Calculated properties

The initial uptake of tricarbonyl(trimethylenemethane)ruthenium after the inhibitor aniline (100 Pa; a full layer wherever it stays) on bare C54-TiSi2(001) versus amorphous SiO2 with 4.1 OH per nm² (precursor at 10 Pa) was studied in transition-state theory on rev-vdW-DF2//r²SCAN+rVV10 (no better than guessing on published processes) (remark: this method missed its lab check on sticking probabilities; first steps on ideal surfaces, not a film's selectivity; one patch of a glass that a learned potential made; the reference surface relaxed to a lower form; the slab has a lower form; this approach missed its lab check on selectivity; uptake on TiSi2(001) is rough), where its log10 of the uptake rate on TiSi2(001) over that on SiO2 (150 °C) equals -41.6.